Within rev-vdW-DF2, Al(hfac)Cl2 adsorbed on Al/Cu-terminated η2-CuAl(001) (axes b < c < a) (hfac: hexafluoroacetylacetonate) (remark: this method missed its lab check on binding energies) is found to have a harmonic Gibbs free energy of adsorption at 10 Pa and 200 °C of -1.66 eV, a harmonic Gibbs free energy of adsorption at 10 Pa and 300 °C of -1.35 eV and a harmonic Gibbs free energy of adsorption at 10 Pa and 400 °C of -1.05 eV.
Within optB88-vdW//rev-vdW-DF2, AlH3 adsorbed on Al/Cu-terminated θ-CuAl2 (101) slab (remark: the same calculation in rev-vdW-DF2 missed its lab check on binding energies) is found to have a harmonic Gibbs free energy of adsorption at 10 Pa and 200 °C of -0.32 eV, a harmonic Gibbs free energy of adsorption at 10 Pa and 300 °C of -0.08 eV and a harmonic Gibbs free energy of adsorption at 10 Pa and 400 °C of 0.16 eV.
Al(N(CH3)2)2(MeCp) adsorbed on Al-terminated D023-ZrAl3(110) was studied in optB88-vdW//rev-vdW-DF2 (remark: the same calculation in rev-vdW-DF2 missed its lab check on binding energies), where its harmonic Gibbs free energy of adsorption at 10 Pa and 200 °C equals -1.38 eV, its harmonic Gibbs free energy of adsorption at 10 Pa and 300 °C equals -1.03 eV and its harmonic Gibbs free energy of adsorption at 10 Pa and 400 °C equals -0.68 eV.
Within rev-vdW-DF2, Al(CH3)3 adsorbed on the Pt(111) surface (remark: this method missed its lab check on binding energies; a bond is so stretched that an adsorbate may be little more than its pieces) is found to have a harmonic Gibbs free energy of adsorption at 10 Pa and 200 °C of -1.24 eV, a harmonic Gibbs free energy of adsorption at 10 Pa and 300 °C of -0.95 eV and a harmonic Gibbs free energy of adsorption at 10 Pa and 400 °C of -0.66 eV.
Within optB88-vdW//rev-vdW-DF2, SiHF3 adsorbed on the Rh(100) surface (remark: the same calculation in rev-vdW-DF2 missed its lab check on binding energies; some starts fell apart, so it may be short-lived) is found to have a harmonic Gibbs free energy of adsorption at 10 Pa and 200 °C of 0.80 eV, a harmonic Gibbs free energy of adsorption at 10 Pa and 300 °C of 1.01 eV and a harmonic Gibbs free energy of adsorption at 10 Pa and 400 °C of 1.22 eV.